[r²SCAN] SrIr₂O₆ (C2/m, No. 12): bulk modulus = 105 GPa
[r²SCAN] K3CuO (Pm-3m) (remark: without LO-TO splitting): highest zone-center phonon = 233 cm-1
[a learned potential, quasi-harmonic to first order, on a structure that the potential relaxed and DFT didn't] BeGa₂O₄ (I4̄2d, No. 122): thermal expansion along c at 300 K by a learned potential = 2.7 10⁻⁶/K
[r²SCAN] GaVO₄ (P1̄, No. 2): electronic permittivity = 6.18, lowest optical vibration at Γ = 123 cm⁻¹, highest vibration at Γ, with the longitudinal shift = 886 cm⁻¹
[AMSET without the carriers' screening of phonons (r²SCAN's bands fitted to HSE06's, with spin-orbit coupling)] Se₅S (P2/c, No. 13), temperature: 600, bands: hse06, carriers: electrons, doping: 19: Seebeck coefficient with 10¹⁹ electrons per cm³ at 600 K by AMSET = -451 μV/K, peak power factor with electrons at 600 K by AMSET = 34.0 μW/(cm K²), peak power factor with electrons at 600 K by AMSET along the best axis = 83.6 μW/(cm K²), ratio of the best axis's peak power factor with electrons at 600 K by AMSET to the worst axis's at that doping = 16.1, peak figure of merit with electrons at 600 K for an assumed lattice = 1.22
[HSE] Li₂Mg₂SiTe (R3̄m, No. 166): calculated least direct gap = 1.90 eV
[GGA-PBEsol] AuGa (Pnma, No. 62), (210) surface plane: work function = 4.7 eV
[fully quasi-harmonic phonons in HSE06 (with r²SCAN's k-mesh correction)] ordered Hf₁.₅Zr₀.₅NbAl (Pm, No. 6): mean linear thermal expansion at 300 K in the full quasi-harmonic approximation by HSE06 = 8.3 10⁻⁶/K
[r²SCAN+rVV10] RbTlCdSe₃ (Cc, No. 9): bulk modulus = 27 GPa
[r²SCAN with spin-orbit coupling] CdBeTe2 (P-4m2): share of Rashba's pattern in the conduction edge's spins in r2SCAN = 0.00 %, share of the conduction edge's spins on one axis in r2SCAN = 50 %, overall share of the conduction edge's spins on one axis in r2SCAN = 50 %, valley splitting of the valence edge in r2SCAN = 0.000 meV
[r²SCAN] Na₃BaTa₄O₁₂ (Im3̄, No. 204): bulk modulus = 142 GPa
[r²SCAN] wurtzite AlAs (P63mc), (11-20) surface: surface energy = 0.8 J/m2
[r²SCAN+rVV10] orthorhombic BiSbSe₃: density = 6.72 g/cm³, energy above competing phases = 5 meV/atom, cohesive energy = 3.03 eV/atom
[r²SCAN+rVV10] RbLi₂I₂Br (Imm2, No. 44): density = 3.44 g/cm³, cohesive energy = 2.99 eV/atom
[r²SCAN+rVV10] Li7MgCu4Ge3Si (P-42m): magnetic moment = 0.0 μB/atom
[r²SCAN] CaNiO3 (Cmcm): shear modulus = 107 GPa, Young's modulus = 267 GPa
[r²SCAN] La₃Cu₂O₄Se₂ (I4/mmm, No. 139): density = 6.30 g/cm³, energy above competing phases = 26 meV/atom, cohesive energy = 5.77 eV/atom, states at Fermi level = 0.36 per eV per atom
[r²SCAN] Li₃MgCu₂GaSi (P4̄m2, No. 115): shear modulus = 51 GPa, Young's modulus = 124 GPa
[r²SCAN] Pt₂Al (Fm3̄m, No. 225): magnetic moment = 0.0 μB/atom
[HSE06 with independent particles, at long wavelengths] calcite-type FeBO3 (R-3c), wavelength: 193: long-wave refractive index by independent particles on HSE06's bands = 1.99, long-wave birefringence by independent particles on HSE06's bands = 0.050 [experiment: refractive index 2.1 (calcite type, single crystal, at 525 nm)]
[r²SCAN] Cs3Bi2V3O12 (P63): shear modulus = 14 GPa, Young's modulus = 34 GPa
[r²SCAN] LuBeCrO₄ (Pnma, No. 62): density = 6.75 g/cm³, energy above competing phases = 16 meV/atom, cohesive energy = 6.39 eV/atom
[r²SCAN+rVV10] Na₂ScIn₃Te₆ (P3̄m1, No. 164): formation energy = -0.8 eV/atom
[the Bethe-Salpeter equation for an X-ray absorption spectrum (on r²SCAN's bands)] (SF₃)(BF₄) (R3, No. 146): cross-section at the first peak of the S K edge by the Bethe-Salpeter equation = 1.50 Mb